adsorbed H₂O₂ on β-Ga₂O₃(010) after fluorination to 2.9 terminal plus 8.7 bridging F per nm², coverage 0.73 per nm², intact | r2SCAN+rVV10 (remark: the surface is metastable, as it has a lower form; a bond of the surface opens) | shortest bond from adsorbate O to surface Ga: 1.93 Å | min. d(H···F), H-bond with the adsorbed molecule's O-H as the donor: 1.40 Å | largest-magnitude change in O-H bond length on adsorption (signed): 0.079 Å | largest change in d(O–O) from the free to the adsorbed molecule: -0.004 Å
H2O adsorbed on GaN(0001), with H on three in four of the top Ga atoms, coverage 0.95 per nm², intact | r2SCAN+rVV10 (remark: the slab has an unscreened polarization field) | shortest bond from adsorbate O to surface Ga: 2.04 Å | largest-magnitude change in O-H bond length on adsorption (signed): 0.015 Å